DFT results

Q: What does HSE give for substitutional N on the O site adjacent to substitutional Sc on the Zr site (NO–ScZr) in monoclinic zirconia (charge +1, spin 1/2, on the O site with 3 Zr at a mean 2.09 Å, about C1 symmetry, nucleus: Zr with 7 O at 2.08 to 2.28 Å, 3.14 Å from the atom with the most spin)?
A: The CQ(⁹¹Zr) is -44.6 MHz, the asymmetry parameter η is 0.25, the atomic spin population (Voronoi partitioning) is 0.007 electrons, the PAW-sphere s spin population of the atom is 0.002 electrons, the integrated p spin density inside the atomic PAW sphere is 0.001 electrons and the d-projected spin magnetization within the atom's PAW sphere is 0.004 electrons.